{"compound": "AlNbO4 (aluminium niobate)", "space_group": "#115", "method": "SevenNet-l3i5 (machine-learned potential)", "volume per atom [Å3/atom]": 10}